{"formula": "InSe3", "sg": "P1", "xc": "M08-HX", "calculated VBM–CBM gap [eV]": 3.79}
{"formula": "intermetallic ScTi", "sg": "P-6m2", "case": "(1+1) SL", "xc": "HSE06", "calculated VBM–CBM gap [eV]": 0.00}
{"formula": "BeCd3Se2Te2", "sg": "Pmm2", "xc": "PET-OMat-S+D3(BJ) (machine-learned potential)", "lowest optical phonon frequency at Γ (imaginary shown as negative) [cm^-1]": 23.83}
{"formula": "intermetallic IrPt3", "sg": "Pmmm", "xc": "HSE06", "calculated VBM–CBM gap [eV]": 0.00}
{"formula": "indium gallium aluminum nitride (InGa3Al3N7)", "sg": "R3m", "xc": "PBEsol", "remark": "doubtful", "static dielectric constant": 10.3}
{"formula": "V7Ir", "sg": "I4/mmm", "xc": "HSE06", "calculated VBM–CBM gap [eV]": 0.00}
{"formula": "AuAg3", "sg": "I4/mmm", "xc": "r2SCAN+D3(BJ)-ATM", "D(E) averaged from about 0.2 eV below to about 0.2 eV above EF [states/eV per atom]": 0.252, "mean Fermi velocity ⟨vF⟩ [10⁵ m/s]": 13.35}
{"formula": "cesium gallium scandium oxide (Cs2GaScO4)", "sg": "P2/m", "xc": "DD-PBE0", "calculated direct band gap [eV]": 4.227}
{"formula": "GaBNP", "sg": "Pmc21", "case": "uniaxially strained by -3.6% along [100]", "xc": "r2SCAN", "strain energy Es [meV per atom]": 15.88, "applied uniaxial stress (σ > 0 for tension) [GPa]": -12.10}
{"formula": "Ga5N2P2As", "sg": "R3m", "xc": "MACE-MPA-0 (machine-learned potential)", "isotropic shear modulus μ (Hill approximation) [GPa]": 39.34, "aggregate Young's modulus Y (VRH) [GPa]": 102.8, "single-crystal elastic constant C11 [GPa]": 134.8, "single-crystal elastic constant C12 [GPa]": 58.18, "single-crystal elastic constant C13 [GPa]": 57.75, "single-crystal elastic constant C33 [GPa]": 186.9}
{"formula": "Mg4SiGeO8", "sg": "I-4", "xc": "HSE06", "calculated VBM–CBM gap [eV]": 5.61}
{"formula": "intermetallic Ti3WAu2", "sg": "P4/mmm", "xc": "MACE-MPA-0 (machine-learned potential)", "bulk modulus B [GPa]": 145}
{"formula": "cadmium magnesium telluride (CdMg3Te4)", "sg": "R3m", "xc": "r2SCAN", "remark": "without LO-TO splitting", "highest-frequency Γ mode without LO–TO splitting [cm^-1]": 277}
{"formula": "MoTeS4", "sg": "P2/m", "xc": "HSEsol", "calculated VBM–CBM gap [eV]": 0.00}
{"formula": "NbZn2Ag", "sg": "P4/mmm", "case": "on the lattice of NbAu2Ag", "xc": "PBEsol", "resistivity ρ at 300 K [μΩ-cm]": 19.3}
{"formula": "CaTlInBrCl3", "sg": "Cm", "xc": "PET-OMAD-S (machine-learned potential)", "ΔEf [eV atom⁻¹]": -1.50}
{"formula": "intermetallic PbSn", "sg": "R-3m", "case": "uniaxially strained by -3% along [1-100]", "xc": "r2SCAN", "remark": "without LO-TO splitting", "highest-frequency Γ mode without LO–TO splitting [cm^-1]": 163}
{"formula": "BiCuOS", "sg": "P4/nmm", "xc": "r2SCAN", "mean atomic volume [A^3/atom]": 16.0}
{"formula": "intermetallic LaY2In3", "sg": "P4/mmm", "xc": "PBEsol", "lowest optical phonon frequency at Γ (imaginary shown as negative) [cm^-1]": 68.83}
{"formula": "zinc-blende GaN", "sg": "F-43m", "xc": "r2SCAN", "static dielectric constant": 9.9, "experimental value": "static permittivity 9.3 (zincblende)"}
{"formula": "W2CSi", "sg": "Imm2", "xc": "HSE03", "D(E) averaged from about 0.2 eV below to about 0.2 eV above EF [states/eV per atom]": 0.210, "mean Fermi velocity ⟨vF⟩ [10⁵ m/s]": 5.087}
{"formula": "Be2SSe", "sg": "P-4m2", "case": "1.5 GPa", "xc": "DD-r2SCANH", "calculated direct band gap [eV]": 4.144}
{"formula": "Rb2K3NaO2Te", "sg": "Pmm2", "xc": "SCAN+rVV10", "remark": "doubtful: the cell isn't fully relaxed", "mean atomic volume [A^3/atom]": 32.4}
{"formula": "cesium potassium niobium oxide (CsKNb2O6)", "sg": "R3m", "xc": "PBEsol", "remark": "without LO-TO splitting", "highest-frequency Γ mode without LO–TO splitting [cm^-1]": 842}
{"formula": "hafnium tin carbide (HfSn2C3)", "sg": "P3m1", "xc": "HSE06", "ΔEf [eV atom⁻¹]": 0.42}
{"formula": "LaRu2Si2N", "sg": "I4/mmm", "xc": "SevenNet-l3i5 (machine-learned potential)", "remark": "without LO-TO splitting", "highest-frequency Γ mode without LO–TO splitting [cm^-1]": 909}
{"formula": "lanthanum rhodium selenide (La2RhSe)", "sg": "R-3m", "xc": "PBEsol", "elastic Debye temperature θD [K]": 229.2}
{"formula": "Fe3InSn2", "sg": "P6/mmm", "xc": "LDA (VWN)", "remark": "not the ground state", "D(E) averaged from about 0.2 eV below to about 0.2 eV above EF [states/eV per atom]": 0.615, "degree of spin polarisation around EF [%]": -41.10, "largest local magnetic moment (spin contribution) [Bohr magnetons]": 1.725}
{"formula": "ZrScRu2Co4C2", "sg": "I4/mmm", "xc": "MS0", "calculated VBM–CBM gap [eV]": 0.00}
{"formula": "intermetallic LaScGa2", "sg": "P4/mmm", "case": "uniaxially strained by +0.5% along [001]", "xc": "HSE06", "D(E) averaged from about 0.2 eV below to about 0.2 eV above EF [states/eV per atom]": 0.445, "mean Fermi velocity ⟨vF⟩ [10⁵ m/s]": 5.041}
{"formula": "Pd3Cd", "sg": "Pm-3m", "xc": "r2SCAN", "lowest optical phonon frequency at Γ (imaginary shown as negative) [cm^-1]": 128.3}
{"formula": "NaHS", "sg": "P21/m", "xc": "vdW-DF3-opt1", "mean atomic volume [A^3/atom]": 16.5}